According to VASP (RPBE), Rh/Ru/Ir(111) at −1% strain, 50 °C has a d-band centre (ε_d) of -1.92 eV, a lowest second-layer exchange energy of 0.41 eV, an adsorption energy (ΔE_ads) for CO of -1.38 eV and a ν_M–CO (atop) of 459 cm^-1.

At the RPBE level, Pd/Rh(111) shows a d-band centre (ε_d) of -2.14 eV, a lowest second-layer exchange energy of 0.57 eV and an upward shift of OH from the scaling line of 0.09 eV.

At the VASP (RPBE) level, Pd3Ag/Ru(0001) (ε = −1%) shows a d-band centre (ε_d) of -2.11 eV, a lowest second-layer exchange energy of 1.51 eV, an upward shift of OH from the scaling line of -0.03 eV and an oxygen reduction overpotential of 0.755 V.

At the VASP (RPBE) level, Pt(111)-supported Pd3Cu with an intermediate ruthenium layer shows a d-band centre (ε_d) of -2.03 eV.

According to VASP (RPBE), the Rh/Re/Ir(111) surface strained by +1.5% and held at 180 °C has a d-band centre (ε_d) of -1.90 eV, a lowest second-layer exchange energy of 0.92 eV, an adsorption energy (ΔE_ads) for CO of -1.25 eV, a ν_C–O (on-top CO) of 2013 cm^-1 and a CO coverage θ of 0.25 ML.

According to our DFT code (PBE), the +2% strained Pt3In/Re/Rh(111) surface at 50 °C has a d-band centre (ε_d) of -2.95 eV, a lowest second-layer exchange energy of 1.24 eV, an adsorption energy (ΔE_ads) for CO of -0.981 eV, a ν_M–CO (atop) of 443 cm^-1 and a ν_C–O (on-top CO) of 2042 cm^-1.

At the VASP (RPBE) level, the Ir(111)-supported Rh layer shows a d-band centre (ε_d) of -1.82 eV, a lowest second-layer exchange energy of -0.02 eV, an oxygen reduction overpotential of 1.25 V, a HER overpotential η_HER of 0.16 V and an electrode potential for dissolution of 0.81 V.

At the RPBE level, the Pt3Ag overlayer on Co-covered Rh(111) (strain −1%) shows a d-band centre (ε_d) of -2.65 eV, a lowest second-layer exchange energy of 0.41 eV and an upward shift of OH from the scaling line of 0.07 eV.

According to our DFT code (PBE), the Pd(111)-supported Au layer has a d-band centre (ε_d) of -3.36 eV, a lowest second-layer exchange energy of 0.19 eV, an upward shift of OH from the scaling line of 0.16 eV and an oxygen reduction overpotential of 0.852 V.

At the RPBE level, Pd3Au/Rh(111) shows a d-band centre (ε_d) of -2.14 eV, a lowest second-layer exchange energy of 0.66 eV and an upward shift of OH from the scaling line of 0.17 eV.

At the VASP (RPBE) level, Pd(111) at −2% strain, 180 °C shows a d-band centre (ε_d) of -1.61 eV, a lowest second-layer exchange energy of 0.00 eV, an adsorption energy (ΔE_ads) for CO of -1.62 eV and a CO coverage θ of 0.27 ML.

According to VASP (RPBE), the Pt/Re(0001) surface strained by +1.5% at 170 °C has a d-band centre (ε_d) of -2.52 eV, a lowest second-layer exchange energy of 0.22 eV, an adsorption energy (ΔE_ads) for CO of -1.13 eV, a ν_M–CO (atop) of 445 cm^-1 and a ν_C–O (on-top CO) of 2064 cm^-1.

According to VASP (RPBE), Cu/Ir(111) at +2% strain, 110 °C has a d-band centre (ε_d) of -2.06 eV, a lowest second-layer exchange energy of 0.77 eV, a ν_M–CO (atop) of 401 cm^-1 and a CO coverage θ of 0.010 ML.

At the DFT code (PBE) level, +2% strained Pt/Co/Rh(111) shows a d-band centre (ε_d) of -2.55 eV, a lowest second-layer exchange energy of 0.78 eV, an upward shift of OH from the scaling line of 0.33 eV, an oxygen reduction overpotential of 0.461 V and a HER overpotential η_HER of 0.02 V.

According to RPBE, Rh3Ni/Ru(0001) under −1.7% strain at 230 °C has a d-band centre (ε_d) of -1.85 eV, a lowest second-layer exchange energy of 0.50 eV and an adsorption energy (ΔE_ads) for CO of -1.57 eV.

According to VASP (RPBE), −1.5% strained Pt/Pd/Rh(111) has a d-band centre (ε_d) of -2.21 eV, a lowest second-layer exchange energy of 0.07 eV, an upward shift of OH from the scaling line of 0.22 eV, an oxygen reduction overpotential of 0.375 V and a HER overpotential η_HER of 0.07 V.

At the DFT code (PBE) level, Os(0001)-supported Os3Ge at a temperature of 285 °C shows a d-band centre (ε_d) of -1.73 eV, a lowest second-layer exchange energy of 1.75 eV, an adsorption energy (ΔE_ads) for CO of -1.90 eV and a ν_C–O (on-top CO) of 2005 cm^-1.

At the DFT code (PBE) level, Rh3Ni/Rh(111) (ε = −1%) shows a d-band centre (ε_d) of -1.91 eV, a lowest second-layer exchange energy of -0.14 eV, an oxygen reduction overpotential of 1.41 V and a HER overpotential η_HER of 0.37 V.

At the VASP (RPBE) level, Pt/Co/Ru(0001), 200 °C shows a d-band centre (ε_d) of -2.42 eV, a lowest second-layer exchange energy of 0.45 eV, a ν_C–O (on-top CO) of 2065 cm^-1 and an adsorbate desorption temperature of 169 K.

According to our DFT code (PBE), Au/Rh/Pt(111) at +2% strain has a d-band centre (ε_d) of -3.54 eV, a lowest second-layer exchange energy of 0.64 eV, an upward shift of OH from the scaling line of 0.12 eV and an oxygen reduction overpotential of 0.688 V.

At the DFT code (PBE) level, Rh3Ru/Ru(0001) (ε = −1.2%) shows a d-band centre (ε_d) of -2.18 eV, a lowest second-layer exchange energy of 0.43 eV, an oxygen reduction overpotential of 1.43 V and a HER overpotential η_HER of 0.24 V.

According to our DFT code (PBE), the +2% strained Pt3In/Re/Ru(0001) surface at 50 °C has a d-band centre (ε_d) of -2.89 eV, a lowest second-layer exchange energy of 1.82 eV, an adsorption energy (ΔE_ads) for CO of -0.906 eV, a ν_M–CO (atop) of 438 cm^-1 and a ν_C–O (on-top CO) of 2042 cm^-1.

At the VASP (RPBE) level, Pd on Ru on Ir(111) shows a d-band centre (ε_d) of -2.13 eV, a lowest second-layer exchange energy of 0.72 eV, an upward shift of OH from the scaling line of -0.10 eV and an oxygen reduction overpotential of 0.816 V.

At the VASP (RPBE) level, Pd3Ir/Ir(111) under +2% strain at 50 °C shows a d-band centre (ε_d) of -2.03 eV, a lowest second-layer exchange energy of 0.51 eV, an adsorption energy (ΔE_ads) for CO of -2.04 eV, a ν_M–CO (atop) of 512 cm^-1 and a ν_C–O (on-top CO) of 2024 cm^-1.

At the VASP (RPBE) level, the −0.2% strained Ag3Cu/Pt/Au(111) surface at 190 °C shows a d-band centre (ε_d) of -3.39 eV, a lowest second-layer exchange energy of -0.03 eV, an adsorption energy (ΔE_ads) for CO of -0.829 eV, a ν_M–CO (atop) of 404 cm^-1 and a ν_C–O (on-top CO) of 2025 cm^-1.

At the RPBE level, Pd3Au/Ir(111) shows a d-band centre (ε_d) of -2.23 eV, a lowest second-layer exchange energy of 1.09 eV and an upward shift of OH from the scaling line of 0.11 eV.

According to VASP (RPBE), Pd3Zn/Pd(111) under +2% strain at 180 °C has a d-band centre (ε_d) of -1.45 eV, a lowest second-layer exchange energy of -0.27 eV, an adsorption energy (ΔE_ads) for CO of -1.78 eV and a ν_C–O (on-top CO) of 2057 cm^-1.

At the RPBE level, Pt–Pd–Pt(111) under +1.2% strain shows a d-band centre (ε_d) of -1.98 eV and a lowest second-layer exchange energy of -0.01 eV.

According to our DFT code (PBE), Pd/Ir(111) at −1% strain has a d-band centre (ε_d) of -2.33 eV, a lowest second-layer exchange energy of 0.57 eV, an upward shift of OH from the scaling line of 0.04 eV and an oxygen reduction overpotential of 0.814 V.

At the VASP (RPBE) level, Au on Rh on Pd(111) shows a d-band centre (ε_d) of -3.36 eV, a lowest second-layer exchange energy of 0.38 eV, an upward shift of OH from the scaling line of 0.14 eV and an oxygen reduction overpotential of 0.930 V.

According to our DFT code (PBE), Ru3Sn/Ru(0001) under −2% strain at 200 °C has a d-band centre (ε_d) of -1.65 eV, a lowest second-layer exchange energy of 2.66 eV, an adsorption energy (ΔE_ads) for CO of -1.57 eV and a CO coverage θ of 0.48 ML.

According to VASP (RPBE), Pt(111)-supported Pd3Cu with an intermediate rhodium layer has a d-band centre (ε_d) of -1.78 eV.